Computed values

crystal & space group & method & average interband contribution to Im(ε) in the 800–2500 nm range \\
\hline
ScHfNb$_2$C$_4$ & R3m & r²SCAN & 22 \\
HfTi2NiRh2Al3 & Amm2 & r²SCAN & 42 \\
Pt6Cu5Sn & Cmmm & r²SCAN & 27 \\
ZrPd$_7$Al$_2$ & I4/mmm & r²SCAN & 26 \\
CaNiCuP$_2$ & I$\bar{4}$m2 & r²SCAN & 12 \\
Y$_2$MnAuC & P4/mmm & r²SCAN & 23 \\
Hf$_2$SbSe$_6$ & C2/m & r2SCAN+rVV10 & 4.4 \\
Sc$_2$RhIrIn$_4$ & Amm2 & r²SCAN & 23 \\